compound; symmetry; case; functional; result
tetragonal BaCaCuZn4Ge3; P-4m2; (001) biaxial strain, ε = -1.5%; HSE06; "density of states N(E) averaged over approximately EF ± 0.4 eV 0.256 states/eV per atom; strain energy per atom 2.676 meV/atom; average in-plane stress (σxx + σyy)/2 (tensile > 0) -1.599 GPa"
Mo2ZnO4; Fd-3m; -; WC; density of states N(E) averaged over approximately EF ± 0.4 eV 0.507 states/eV per atom
Nb11Cr; Cmmm; -; HSE06; cell volume per atom 17.3 Å^3/atom
AgAuNiSn; P3m1; at 5 GPa; r2SCAN; cell volume per atom 16.8 Å^3/atom
ZrRh6Al; P4/mmm; -1% biaxial strain in the (001) plane; r2SCAN; cell volume per atom 14.4 Å^3/atom
Nb4GaC2P; P-6m2; at 1.5 GPa; r2SCAN; "optical reflectance for 589 nm light 48.28 %; n(589 nm) 3.664; imaginary refractive index (589 nm) 2.566; n(193 nm) 2.295; imaginary refractive index (193 nm) 2.374"
YAlTa2O8; I-4; -; HSE06; cell volume per atom 10.7 Å^3/atom
VMoBr6; R-3; -; HSE06; formation energy per atom -1.00 eV/atom